Relaxed structures from a DFT study of these cases:
- an N vacancy with added 2 H near the interface of Si3N4 on the polar faces of GaN
- an N vacancy near the interface of Si3N4 on the polar faces of GaN

They can include metastable forms and reference structures, such as a clean host or a free molecule. Learned potentials proposed many of the starting structures, and made any amorphous part.

A periodic cell (Ga75H23N145Si50, charge +1), relaxed in HSE06:
293
Lattice="11.4786 0 0 -0.4415 11.4701 0 -0.2932 -0.2245 23.9293" pbc="T T T"
H 7.267 10.285 0.031
N 10.166 1.226 0.448
N 0.032 6.629 0.544
N 9.187 4.403 0.686
N 6.997 1.957 0.817
N 3.84 2.711 0.839
N 0.765 3.564 0.836
N 6.132 4.978 0.765
N 10.543 9.632 0.801
N 4.306 11.085 0.781
N 1.688 0.426 0.867
N 3.055 5.776 0.89
N 8.309 7.354 0.936
N 5.269 8.077 0.906
N 2.169 8.855 0.851
N 7.425 10.395 1.019
Ga 8.743 2.493 1.249
Ga 9.237 10.966 1.331
Ga 0.408 1.678 1.361
Ga 5.694 3.166 1.404
Ga 10.956 4.874 1.416
Ga 4.753 6.261 1.419
Ga 1.781 7.028 1.377
Ga 10.137 7.837 1.36
Ga 0.842 10.178 1.407
Ga 6.535 0.261 1.451
Ga 3.379 0.897 1.457
Ga 2.585 4.081 1.468
Ga 7.848 5.557 1.459
Ga 3.92 9.334 1.503
Ga 7.003 8.609 1.571
N 0.36 1.737 3.342
N 8.804 2.491 3.266
N 10.975 4.831 3.34
N 10.108 7.839 3.323
N 9.226 10.924 3.315
N 6.54 0.18 3.408
N 3.479 0.938 3.409
N 5.655 3.248 3.365
N 2.573 3.996 3.412
N 7.878 5.539 3.382
N 4.815 6.315 3.391
N 1.689 7.085 3.367
N 3.914 9.355 3.425
N 0.815 10.114 3.383
N 7.008 8.603 3.475
Ga 7.017 1.984 3.944
Ga 1.685 0.444 3.987
Ga 10.099 1.226 3.991
Ga 3.902 2.725 4.022
Ga 0.807 3.504 3.997
Ga 9.221 4.254 3.966
Ga 6.098 5.018 4.006
Ga 3.024 5.802 3.982
Ga -0.054 6.599 4.031
Ga 8.355 7.325 4.02
Ga 2.127 8.855 4.033
Ga 10.533 9.631 3.997
Ga 7.462 10.413 4.02
Ga 5.237 8.077 4.069
Ga 4.348 11.149 4.059
N 7.013 1.969 5.921
N 9.233 4.25 5.915
N 6.1 5.014 5.945
N 1.691 0.445 5.967
N 10.105 1.205 5.957
N 3.899 2.73 5.975
N 0.816 3.504 5.957
N 3.019 5.802 5.954
N -0.074 6.586 5.989
N 8.344 7.32 5.964
N 5.242 8.088 6.011
N 2.139 8.866 5.987
N 10.53 9.619 5.969
N 7.463 10.389 5.981
N 4.348 11.147 6.006
Ga 7.882 5.514 6.512
Ga 6.567 0.192 6.591
Ga 3.45 0.954 6.616
Ga 0.388 1.725 6.619
Ga 8.77 2.472 6.563
Ga 5.674 3.221 6.567
Ga 2.584 4.018 6.595
Ga 10.988 4.783 6.582
Ga 4.785 6.291 6.591
Ga 1.711 7.08 6.604
Ga 10.077 7.858 6.647
Ga 7.023 8.595 6.605
Ga 3.905 9.36 6.619
Ga 0.814 10.14 6.625
Ga 9.226 10.899 6.616
N 7.864 5.461 8.422
N 8.77 2.46 8.519
N 5.66 3.197 8.521
N 11.008 4.797 8.543
N 4.791 6.285 8.547
N 6.562 0.172 8.558
N 3.455 0.955 8.577
N 0.404 1.73 8.6
N 2.591 4.023 8.562
N 1.711 7.089 8.557
N 10.043 7.881 8.64
N 7.034 8.583 8.577
N 3.91 9.344 8.569
N 0.823 10.141 8.605
N 9.231 10.901 8.584
Ga 9.227 4.255 9.068
Ga 6.106 4.973 9.105
Ga -0.066 6.612 9.149
Ga 5.255 8.07 9.146
Ga 10.104 1.221 9.188
Ga 7.001 1.962 9.164
Ga 3.899 2.74 9.205
Ga 0.848 3.52 9.23
Ga 3.02 5.804 9.201
Ga 8.272 7.202 9.222
Ga 2.147 8.86 9.226
Ga 7.464 10.385 9.18
Ga 4.333 11.136 9.169
Ga 1.72 0.445 9.28
Ga 10.554 9.678 9.293
N 9.233 4.335 11.007
N 10.087 1.283 11.13
N 7.004 1.975 11.139
N 6.139 4.955 11.072
N -0.076 6.702 11.084
N 5.316 8.057 11.1
N 4.301 11.103 11.114
N 3.908 2.778 11.17
N 0.848 3.576 11.235
N 3.038 5.838 11.162
N 2.18 8.855 11.193
N 7.455 10.459 11.155
N 1.767 0.488 11.272
Ga 7.912 5.741 11.298
N 10.665 9.878 11.346
H 8.679 8.312 11.534
Ga 10.969 4.903 11.618
Ga 6.489 0.194 11.713
Ga 8.776 2.585 11.667
Ga 4.855 6.245 11.699
Ga 3.965 9.292 11.744
Ga 3.533 0.997 11.849
Ga 0.374 1.755 11.84
Ga 5.681 3.221 11.76
Ga 1.704 7.078 11.827
Ga 10.28 8.087 11.843
Ga 7.006 8.707 11.759
Ga 2.626 4.08 11.921
Ga 9.162 11.056 11.872
Ga 1.021 10.186 12.024
H 0.217 1.56 13.382
N 6.113 -0.017 13.543
H 3.855 1.152 13.456
N 8.912 2.977 13.527
N 8.118 5.855 13.518
N 10.779 5.235 13.559
N 5.163 6.055 13.612
N 6.995 8.285 13.605
H 7.119 5.666 13.691
N 10.051 7.844 13.687
N 4.07 8.657 13.746
N 2.964 4.323 13.803
N 1.415 7.145 13.753
N 9.029 0.023 13.939
N 5.576 3.124 13.861
H -0.052 4.546 13.988
Si 9.181 4.579 14.025
N 1.597 9.839 13.975
H 6.552 3.326 14.096
H 4.29 9.59 14.129
Si 8.452 7.536 14.166
Si 5.494 7.611 14.215
Si -0.181 6.834 14.306
H 0.454 2.686 14.448
Si 4.568 4.627 14.371
Si 2.392 8.356 14.501
H 9.332 11.013 14.494
Si 5.557 1.314 14.551
Si 6.961 11.203 14.629
Si 8.822 1.738 14.703
N 0.545 3.447 15.125
N 7.239 1.392 15.261
Si 2.177 3.934 15.27
Si 0.902 10.619 15.262
N 1.512 0.828 15.504
N 9.197 4.375 15.695
N 10.675 10.66 15.677
N 3.362 2.753 15.835
N 4.644 0.461 15.895
N 10.097 1.868 15.884
N 5.7 7.657 15.915
N 8.476 7.879 15.867
N 6.591 10.185 15.926
N -0.382 6.782 16.032
N 4.713 4.832 16.094
Si 10.605 3.49 16.15
N 2.81 8.051 16.179
Si -0.111 0.822 16.28
Si 3.014 1.192 16.278
H 9.055 5.159 16.319
N 1.953 5.264 16.412
Si 7.036 8.607 16.458
Si 9.819 7.593 16.92
Si 4.38 7.936 16.918
N 1.292 10.044 16.897
Si 5.27 10.878 16.924
Si 4.53 3.337 16.985
H 6.405 2.043 17.06
Si 3.451 5.396 17.215
Si 0.498 5.747 17.176
Si -0.362 10.217 17.302
N 4.248 9.585 17.527
N 11.05 4.221 17.6
Si 2.511 9.177 17.608
N 5.678 2.345 17.713
H 6.814 6.061 17.844
N 2.588 1.366 17.921
N 10.313 8.926 17.941
N -0.154 0.333 17.996
N 9.4 6.439 18.094
N 4.072 6.701 18.106
N 6.842 0.126 18.174
N 3.5 4.003 18.202
N 7.087 8.776 18.161
H 2.06 0.619 18.341
N 0.603 6.75 18.595
H 8.709 2.152 18.738
Si 7.929 5.999 18.804
Si 2.68 2.73 18.945
Si 7.367 10.371 18.886
N 9.647 2.215 19.119
Si 10.055 3.893 19.051
Si 5.892 1.282 19.157
N 8.355 4.433 19.339
N 2.109 8.85 19.333
Si 10.364 0.694 19.425
Si 10.569 6.515 19.387
N 8.98 10.68 19.496
Si 10.11 9.305 19.646
Si 6.505 8.13 19.73
Si 4.281 6.28 19.833
Si 1.605 7.269 19.945
N 4.98 -0.071 19.954
N 1.311 3.033 19.969
N 3.835 2.284 20.109
N 10.935 4.975 20.071
N 5.428 4.904 20.179
N 2.567 5.864 20.269
N 7.5 6.863 20.253
N 9.895 7.779 20.319
N 4.897 7.929 20.272
N 6.643 9.759 20.321
N 6.405 2.484 20.36
Si 7.112 4.051 20.442
N 2.143 0.323 20.498
Si 1.129 4.658 20.617
N -0.023 9.896 20.587
Si 1.721 10.068 20.578
Si 3.777 0.726 20.804
Si 4.902 3.363 20.761
Si 4.784 9.743 20.806
N 10.994 0.937 21.137
Si 1.134 1.602 21.054
H -0.38 10.708 21.105
N 0.695 7.362 21.549
Si 8.694 7.375 21.477
H 0.151 8.222 21.502
N 3.141 9.89 21.668
Si 7.262 10.095 21.922
N 8.372 0.28 22.154
N 7.365 4.304 22.177
N 0.774 4.828 22.323
N 8.199 8.744 22.325
N 4.518 3.628 22.415
N 9.548 6.026 22.361
N 5.531 10.148 22.402
H 7.571 0.823 22.491
N 4.075 0.935 22.477
Si 9.81 1.255 22.511
N 1.678 2.301 22.538
N 10.124 3.03 22.527
H 5.485 6.114 22.567
Si -0.166 6.233 22.65
Si 8.972 4.394 22.842
Si 5.786 4.718 22.945
Si 3.428 2.402 23.049
Si 0.381 3.35 23.044
Si 4.054 10.826 22.962
H 10.183 9.394 23.712
H 5.017 7.909 23.819
H 1.929 8.633 23.76
H 7.965 7.288 23.856

A periodic cell (Ga75H23N145Si50, charge +1), relaxed in HSE06:
293
Lattice="11.4786 0 0 -0.4415 11.4701 0 -0.2932 -0.2245 23.9293" pbc="T T T"
H 7.252 10.287 0.033
N 10.163 1.229 0.451
N 0.031 6.629 0.548
N 9.186 4.404 0.691
N 6.995 1.961 0.823
N 3.839 2.712 0.843
N 0.764 3.564 0.84
N 6.132 4.98 0.769
N 2.166 8.856 0.85
N 10.539 9.633 0.803
N 4.305 11.086 0.783
N 1.686 0.429 0.872
N 3.054 5.776 0.896
N 8.307 7.355 0.94
N 5.267 8.078 0.91
N 7.42 10.397 1.021
Ga 8.742 2.495 1.249
Ga 9.233 10.969 1.325
Ga 0.404 1.68 1.363
Ga 5.691 3.169 1.406
Ga 10.955 4.875 1.417
Ga 4.752 6.261 1.418
Ga 1.779 7.029 1.376
Ga 10.135 7.837 1.36
Ga 0.84 10.179 1.404
Ga 6.531 0.265 1.451
Ga 3.377 0.899 1.456
Ga 2.583 4.08 1.47
Ga 7.847 5.558 1.461
Ga 3.917 9.337 1.501
Ga 7 8.611 1.573
N 0.355 1.74 3.346
N 8.799 2.495 3.271
N 10.97 4.832 3.342
N 10.103 7.841 3.328
N 9.221 10.93 3.312
N 6.534 0.187 3.41
N 3.475 0.941 3.411
N 5.65 3.252 3.369
N 2.569 3.998 3.416
N 7.874 5.543 3.388
N 4.811 6.317 3.393
N 1.687 7.088 3.368
N 3.908 9.36 3.424
N 0.811 10.117 3.381
N 7.003 8.607 3.481
Ga 7.012 1.99 3.948
Ga 1.681 0.448 3.986
Ga 10.093 1.231 3.993
Ga 3.897 2.728 4.025
Ga 0.802 3.507 3.999
Ga 9.217 4.256 3.968
Ga 6.092 5.021 4.008
Ga 3.021 5.804 3.982
Ga -0.055 6.598 4.026
Ga 8.35 7.328 4.022
Ga 2.121 8.858 4.032
Ga 10.529 9.639 3.989
Ga 7.457 10.423 4.013
Ga 5.227 8.079 4.064
Ga 4.343 11.153 4.06
N 7.006 1.978 5.928
N 9.224 4.255 5.922
N 1.684 0.45 5.967
N 10.096 1.212 5.962
N 3.893 2.734 5.979
N 0.807 3.509 5.961
N 6.094 5.019 5.951
N 3.015 5.805 5.957
N -0.075 6.583 5.985
N 8.336 7.328 5.98
N 5.227 8.091 6.007
N 2.13 8.87 5.987
N 10.525 9.632 5.962
N 7.456 10.405 5.976
N 4.342 11.152 6.008
Ga 7.872 5.509 6.509
Ga 6.558 0.204 6.596
Ga 3.443 0.958 6.619
Ga 0.382 1.729 6.621
Ga 8.762 2.478 6.574
Ga 5.664 3.227 6.578
Ga 2.575 4.021 6.597
Ga 10.979 4.784 6.591
Ga 4.778 6.294 6.598
Ga 1.708 7.083 6.603
Ga 10.094 7.869 6.616
Ga 6.999 8.621 6.574
Ga 3.894 9.367 6.62
Ga 0.809 10.147 6.626
Ga 9.219 10.906 6.617
N 7.855 5.485 8.438
N 8.758 2.478 8.532
N 5.653 3.213 8.532
N 6.552 0.183 8.564
N 3.447 0.957 8.577
N 0.394 1.733 8.6
N 2.577 4.023 8.562
N 10.988 4.799 8.553
N 4.786 6.289 8.556
N 1.702 7.092 8.555
N 10.056 7.891 8.62
N 7.007 8.614 8.556
N 3.9 9.35 8.568
N 0.812 10.142 8.605
N 9.222 10.906 8.586
Ga 8.281 7.259 8.989
Ga 9.207 4.273 9.103
Ga 6.1 4.984 9.137
Ga 10.095 1.23 9.191
Ga 6.99 1.973 9.179
Ga 3.886 2.742 9.211
Ga 0.835 3.521 9.24
Ga 3.007 5.802 9.203
Ga -0.066 6.606 9.158
Ga 5.237 8.076 9.153
Ga 2.138 8.863 9.231
Ga 7.455 10.407 9.192
Ga 4.323 11.14 9.179
Ga 1.71 0.446 9.282
Ga 10.548 9.693 9.31
H 7.876 6.762 10.614
N 9.204 4.339 11.033
N 10.081 1.275 11.131
N 6.076 4.933 11.096
N -0.098 6.694 11.085
N 5.321 8.054 11.098
N 4.295 11.099 11.12
N 6.993 1.984 11.152
N 3.876 2.762 11.169
N 0.826 3.569 11.237
N 3.006 5.829 11.154
N 2.173 8.849 11.192
N 7.45 10.47 11.166
N 1.744 0.471 11.262
H 8.644 8.228 11.446
N 10.641 9.859 11.351
Ga 6.475 0.203 11.726
Ga 8.78 2.563 11.694
Ga 10.956 4.901 11.656
Ga 7.797 5.475 11.689
Ga 4.804 6.254 11.719
Ga 0.369 1.746 11.846
Ga 5.632 3.188 11.787
Ga 1.685 7.075 11.833
Ga 6.983 8.742 11.794
Ga 3.958 9.289 11.759
Ga 3.503 0.979 11.866
Ga 2.604 4.071 11.931
Ga 10.249 8.069 11.859
Ga 9.159 11.057 11.895
Ga 1.006 10.172 12.032
H 0.217 1.538 13.386
H 3.776 1.118 13.45
N 8.951 2.972 13.541
N 8.149 5.814 13.533
N 6.125 0.012 13.559
N 10.828 5.214 13.588
N 5.051 6.082 13.607
N 7.001 8.267 13.604
N 10.047 7.848 13.702
N 4.082 8.675 13.747
N 2.957 4.289 13.807
N 1.421 7.147 13.753
N 9.043 0.018 13.943
N 5.578 3.122 13.873
H 0.01 4.54 14.008
N 1.599 9.836 13.971
H 6.55 3.368 14.086
Si 9.188 4.593 14.055
H 4.298 9.604 14.136
Si 8.436 7.435 14.152
Si 5.502 7.591 14.211
Si -0.179 6.833 14.307
Si 4.559 4.638 14.372
H 0.466 2.662 14.473
Si 2.404 8.354 14.497
H 9.343 11.004 14.502
Si 5.606 1.334 14.595
Si 6.978 11.2 14.639
Si 8.848 1.741 14.717
N 0.562 3.414 15.157
N 7.271 1.391 15.287
Si 2.187 3.916 15.283
Si 0.91 10.61 15.265
N 1.531 0.817 15.514
N 9.214 4.357 15.72
N 10.684 10.659 15.678
N 3.381 2.746 15.848
N 4.669 0.466 15.908
N 10.112 1.856 15.905
N 5.704 7.65 15.912
N 8.473 7.836 15.862
N 6.606 10.177 15.928
N -0.374 6.777 16.037
N 4.713 4.832 16.097
Si 10.619 3.479 16.17
N 2.818 8.047 16.177
Si -0.091 0.817 16.29
Si 3.031 1.185 16.288
H 9.046 5.13 16.35
N 1.958 5.256 16.415
Si 7.049 8.588 16.449
Si 9.816 7.578 16.913
Si 4.388 7.931 16.914
N 1.295 10.03 16.898
Si 5.285 10.868 16.929
Si 4.542 3.341 16.994
H 6.425 2.054 17.079
Si 3.454 5.395 17.216
Si 0.504 5.744 17.179
Si -0.359 10.204 17.301
N 4.256 9.581 17.527
N 11.066 4.215 17.617
Si 2.519 9.169 17.608
N 5.693 2.352 17.726
N 2.597 1.361 17.929
H 6.82 6.051 17.851
N 10.308 8.916 17.937
N -0.14 0.32 18.004
N 9.408 6.43 18.101
N 4.075 6.7 18.108
N 6.851 0.121 18.179
N 3.507 4.003 18.21
N 7.093 8.77 18.158
H 2.057 0.619 18.344
N 0.61 6.747 18.601
H 8.73 2.146 18.719
Si 7.936 5.992 18.809
Si 2.686 2.729 18.949
Si 7.375 10.364 18.886
N 9.657 2.209 19.125
Si 10.066 3.889 19.061
Si 5.903 1.278 19.163
N 8.363 4.427 19.349
N 2.119 8.847 19.336
Si 10.372 0.686 19.427
Si 10.575 6.512 19.39
N 8.986 10.674 19.498
Si 10.115 9.298 19.642
Si 6.511 8.125 19.726
Si 4.286 6.277 19.834
Si 1.612 7.267 19.948
N 4.987 -0.072 19.959
N 1.317 3.032 19.976
N 3.837 2.284 20.118
N 10.941 4.974 20.083
N 5.434 4.902 20.185
N 2.574 5.862 20.277
N 7.505 6.86 20.256
N 9.901 7.776 20.324
N 4.904 7.926 20.274
N 6.649 9.754 20.322
N 6.409 2.479 20.371
Si 7.117 4.046 20.447
N 2.148 0.321 20.505
Si 1.136 4.658 20.622
N -0.018 9.891 20.584
Si 1.727 10.065 20.578
Si 3.782 0.725 20.806
Si 4.906 3.361 20.765
Si 4.79 9.739 20.807
N 10.999 0.934 21.142
Si 1.139 1.6 21.058
H -0.376 10.701 21.103
Si 8.698 7.373 21.478
H 0.155 8.221 21.505
N 0.7 7.361 21.555
N 3.147 9.888 21.67
Si 7.268 10.091 21.922
N 8.377 0.277 22.154
N 7.368 4.303 22.183
N 0.779 4.828 22.33
N 8.204 8.741 22.331
N 4.521 3.628 22.42
N 9.55 6.025 22.367
N 5.536 10.146 22.406
H 7.572 0.825 22.474
N 4.078 0.935 22.481
Si 9.813 1.254 22.509
N 1.68 2.299 22.544
N 10.126 3.029 22.531
H 5.49 6.116 22.572
Si -0.163 6.232 22.65
Si 8.974 4.394 22.844
Si 5.789 4.719 22.946
Si 0.383 3.349 23.047
Si 4.058 10.825 22.961
Si 3.43 2.401 23.05
H 10.177 9.392 23.713
H 5.017 7.911 23.822
H 1.926 8.633 23.759
H 7.963 7.292 23.861

A periodic cell (Ga75H23N145Si50, net moment 1 μB), relaxed in HSE06:
293
Lattice="11.4786 0 0 -0.4415 11.4701 0 -0.2932 -0.2245 23.9293" pbc="T T T"
H 7.267 10.271 0.022
N 10.163 1.218 0.442
N 0.029 6.62 0.536
N 9.182 4.394 0.679
N 6.995 1.946 0.806
N 3.836 2.702 0.835
N 0.762 3.555 0.829
N 6.131 4.967 0.761
N 2.169 8.845 0.84
N 10.542 9.623 0.792
N 4.303 11.076 0.777
N 1.687 0.417 0.855
N 3.055 5.765 0.876
N 8.307 7.344 0.928
N 5.268 8.067 0.898
N 7.423 10.385 1.011
Ga 8.739 2.483 1.248
Ga 9.235 10.956 1.327
Ga 6.534 0.251 1.449
Ga 0.406 1.668 1.358
Ga 5.692 3.154 1.402
Ga 10.952 4.864 1.411
Ga 4.751 6.251 1.417
Ga 1.781 7.017 1.369
Ga 10.136 7.828 1.355
Ga 0.843 10.169 1.4
Ga 3.376 0.888 1.455
Ga 2.583 4.073 1.465
Ga 7.846 5.549 1.456
Ga 3.92 9.324 1.499
Ga 7.001 8.599 1.566
N 0.36 1.724 3.335
N 8.803 2.479 3.26
N 10.975 4.817 3.329
N 10.11 7.827 3.313
N 9.224 10.914 3.305
N 6.541 0.168 3.402
N 3.479 0.927 3.404
N 5.656 3.235 3.359
N 2.574 3.985 3.405
N 7.879 5.528 3.374
N 4.817 6.304 3.384
N 1.694 7.074 3.353
N 3.917 9.343 3.418
N 0.818 10.103 3.371
N 7.009 8.591 3.466
Ga 7.018 1.972 3.949
Ga 1.686 0.432 3.989
Ga 10.098 1.214 3.992
Ga 3.903 2.714 4.023
Ga 0.807 3.492 3.996
Ga 9.221 4.242 3.965
Ga 6.1 5.006 4.005
Ga 3.027 5.79 3.982
Ga -0.049 6.584 4.021
Ga 8.357 7.314 4.018
Ga 2.129 8.843 4.029
Ga 10.535 9.623 3.989
Ga 7.462 10.399 4.023
Ga 5.241 8.065 4.071
Ga 4.35 11.137 4.059
N 7.015 1.954 5.919
N 9.235 4.235 5.906
N 6.105 5 5.937
N 3.026 5.787 5.946
N 10.535 9.614 5.948
N 1.693 0.433 5.961
N 10.104 1.191 5.953
N 3.902 2.717 5.971
N 0.819 3.488 5.951
N -0.061 6.564 5.966
N 8.352 7.308 5.952
N 5.249 8.074 6.008
N 2.143 8.854 5.976
N 7.464 10.371 5.979
N 4.35 11.135 6.001
Ga 7.888 5.504 6.517
Ga 6.57 0.175 6.599
Ga 3.452 0.941 6.618
Ga 0.388 1.709 6.621
Ga 8.771 2.461 6.57
Ga 5.678 3.211 6.573
Ga 2.586 4.005 6.597
Ga 10.989 4.768 6.581
Ga 4.791 6.277 6.595
Ga 1.718 7.066 6.6
Ga 10.095 7.845 6.627
Ga 7.034 8.574 6.625
Ga 3.909 9.346 6.621
Ga 0.816 10.126 6.625
Ga 9.226 10.882 6.62
N 7.87 5.449 8.415
N 8.769 2.447 8.52
N 5.662 3.185 8.521
N 11.009 4.776 8.534
N 4.798 6.268 8.541
N 1.729 7.073 8.543
N 6.562 0.153 8.557
N 3.454 0.943 8.574
N 0.401 1.712 8.597
N 2.59 4.007 8.558
N 10.091 7.871 8.583
N 7.052 8.551 8.589
N 3.914 9.331 8.562
N 0.829 10.13 8.597
N 9.229 10.882 8.582
Ga 9.223 4.249 9.083
Ga 6.121 4.966 9.113
Ga -0.049 6.593 9.143
Ga 10.099 1.201 9.192
Ga 7.001 1.944 9.171
Ga 3.901 2.728 9.207
Ga 0.845 3.502 9.233
Ga 3.029 5.789 9.205
Ga 5.261 8.053 9.159
Ga 2.148 8.844 9.227
Ga 7.46 10.356 9.202
Ga 4.331 11.121 9.173
Ga 1.718 0.429 9.284
Ga 8.343 7.184 9.263
Ga 10.558 9.655 9.294
N 9.221 4.319 11.016
N 10.07 1.253 11.133
N 6.993 1.957 11.142
N 6.14 4.944 11.072
N -0.003 6.649 11.068
N 5.221 8.053 11.099
N 4.282 11.098 11.115
N 3.902 2.762 11.168
N 0.842 3.543 11.234
N 3.048 5.808 11.161
N 2.151 8.845 11.192
N 7.42 10.428 11.163
N 1.753 0.468 11.273
Ga 7.914 5.799 11.302
N 10.647 9.841 11.335
H 8.621 8.273 11.511
Ga 10.965 4.885 11.604
Ga 6.479 0.166 11.713
Ga 8.767 2.57 11.666
Ga 4.856 6.236 11.695
Ga 10.22 7.995 11.739
Ga 6.98 8.595 11.731
Ga 3.927 9.291 11.748
Ga 3.519 0.983 11.848
Ga 0.358 1.728 11.839
Ga 5.678 3.215 11.751
Ga 1.721 7.055 11.829
Ga 9.136 11.005 11.845
Ga 2.618 4.062 11.913
Ga 0.978 10.157 12.018
H 0.203 1.549 13.385
N 6.086 -0.021 13.546
H 3.84 1.15 13.459
N 8.893 2.974 13.53
N 10.764 5.235 13.549
N 8.104 5.869 13.51
N 5.153 6.058 13.618
N 10.036 7.849 13.646
H 7.105 5.679 13.676
N 6.961 8.324 13.651
N 2.955 4.315 13.801
N 1.408 7.135 13.757
N 4.047 8.653 13.763
N 9.003 0.019 13.943
N 5.562 3.121 13.864
H -0.066 4.553 13.98
Si 9.163 4.584 14.008
N 1.578 9.831 13.981
H 6.539 3.32 14.096
Si 8.436 7.561 14.142
H 4.267 9.589 14.136
Si 5.481 7.618 14.225
Si -0.205 6.846 14.278
H 0.438 2.686 14.437
Si 4.559 4.628 14.365
Si 5.541 1.311 14.547
Si 2.375 8.349 14.504
H 9.307 11.005 14.487
Si 6.938 11.188 14.623
Si 8.799 1.728 14.697
N 0.532 3.441 15.12
N 7.218 1.384 15.262
Si 2.164 3.929 15.263
Si 0.886 10.615 15.261
N 1.495 0.826 15.506
N 9.183 4.381 15.683
N 10.659 10.659 15.68
N 3.344 2.747 15.839
N 4.626 0.458 15.9
N 10.077 1.867 15.883
N 5.68 7.645 15.933
N 8.471 7.889 15.857
N 6.569 10.184 15.934
N -0.396 6.788 16.019
Si 10.585 3.491 16.136
N 4.697 4.826 16.095
N 2.791 8.048 16.192
Si -0.129 0.823 16.274
Si 2.998 1.185 16.278
H 9.051 5.172 16.298
N 1.94 5.257 16.41
Si 7.022 8.602 16.445
Si 9.807 7.596 16.906
Si 4.362 7.934 16.926
N 1.279 10.05 16.903
Si 5.252 10.874 16.922
Si 4.515 3.331 16.981
H 6.383 2.032 17.05
Si 3.437 5.39 17.212
Si 0.482 5.751 17.158
Si -0.375 10.218 17.302
N 4.232 9.584 17.537
N 11.031 4.221 17.589
Si 2.495 9.176 17.605
N 5.665 2.34 17.711
H 6.798 6.061 17.839
N 2.576 1.359 17.924
N 10.304 8.924 17.941
N -0.169 0.334 17.996
N 9.387 6.442 18.085
N 4.054 6.693 18.11
N 6.833 0.123 18.175
N 3.488 3.998 18.204
N 7.079 8.771 18.156
H 2.041 0.614 18.34
N 0.591 6.745 18.587
H 8.706 2.146 18.71
Si 7.918 5.998 18.793
Si 2.666 2.725 18.942
Si 7.357 10.365 18.88
Si 10.042 3.891 19.039
N 9.631 2.213 19.121
Si 5.888 1.276 19.152
N 8.341 4.432 19.328
N 2.095 8.845 19.334
Si 10.35 0.691 19.422
Si 10.556 6.512 19.375
N 8.968 10.675 19.497
Si 10.1 9.3 19.642
Si 6.494 8.125 19.721
Si 4.267 6.274 19.83
Si 1.592 7.262 19.938
N 4.97 -0.071 19.953
N 1.292 3.027 19.963
N 3.811 2.285 20.119
N 10.92 4.972 20.063
N 5.416 4.901 20.178
N 7.489 6.858 20.247
N 2.553 5.858 20.269
N 9.886 7.774 20.315
N 4.888 7.924 20.27
N 6.631 9.754 20.316
N 6.39 2.482 20.355
Si 7.1 4.049 20.434
N 2.132 0.316 20.499
Si 1.113 4.653 20.609
N -0.036 9.89 20.591
Si 1.71 10.06 20.578
Si 3.765 0.724 20.802
Si 4.889 3.359 20.757
Si 4.774 9.739 20.8
Si 1.124 1.597 21.049
N 10.983 0.932 21.133
H -0.391 10.705 21.103
N 0.684 7.356 21.545
Si 8.684 7.368 21.469
H 0.139 8.215 21.499
N 3.132 9.884 21.666
Si 7.253 10.09 21.915
N 8.363 0.274 22.153
N 7.359 4.297 22.169
N 0.761 4.821 22.315
N 8.19 8.738 22.317
N 4.513 3.622 22.414
N 9.538 6.02 22.356
N 5.523 10.142 22.397
H 7.566 0.813 22.506
N 4.067 0.928 22.475
Si 9.803 1.248 22.508
N 1.671 2.296 22.532
N 10.117 3.023 22.522
H 5.483 6.106 22.566
Si -0.175 6.227 22.644
Si 8.965 4.386 22.836
Si 5.782 4.709 22.942
Si 3.422 2.395 23.045
Si 0.374 3.343 23.039
Si 4.047 10.819 22.959
H 10.182 9.387 23.703
H 7.963 7.277 23.849
H 5.015 7.898 23.811
H 1.932 8.624 23.75
